Simulation summary

Calculations on Pd3Zn5 (Fmmm) with DFT (r2SCAN) yield a nearest-neighbour bond length d(Pd–Zn) of 2.63 Å.
With DFT (r2SCAN), we obtain for Ca3InPt3 (#63) a d_NN(Pt–Pt) of 2.64 Å, a nearest-neighbour bond length d(Pt–In) of 2.70 Å and a nearest-neighbour bond length d(Ca–Pt) of 3.02 Å.
Calculations on Cu4Ge2La3 (#12) with DFT (r2SCAN) yield a nearest-neighbour bond length d(Cu–Ge) of 2.49 Å, a d_NN(Cu–Cu) of 2.51 Å and a nearest-neighbour bond length d(La–Cu) of 3.17 Å.
Calculations on Au2ScSr (#123) with DFT (r2SCAN) yield a nearest-neighbour bond length d(Sc–Au) of 2.90 Å and a nearest-neighbour bond length d(Sr–Au) of 3.35 Å.